Computed values

SrYBS$_{4}$ [P2$_{1}$/m] by r2SCAN => formation energy -1.75 eV per atom
Fr$_{2}$PtSe$_{2}$ [Immm] by r2SCAN+rVV10 => formation energy -1.02 eV per atom
BaSr$_{3}$Sn$_{4}$O$_{12}$ [Pm] by r2SCAN => formation energy -2.47 eV per atom
Rb$_{2}$Pm$_{2}$PaSe$_{6}$ [C2/m] by r2SCAN+rVV10 => formation energy -1.91 eV per atom
GaZrF5 [P21/c] by r2SCAN => formation energy -3.35 eV per atom
strontium hydride fluoride [Pnma] by r2SCAN => formation energy -2.44 eV per atom
Y$_{3}$MgRh$_{2}$ [P4/mmm] by r2SCAN => formation energy -0.62 eV per atom
Gd$_{2}$O$_{2}$IBr [P4mm] by r2SCAN+rVV10 => formation energy -3.10 eV per atom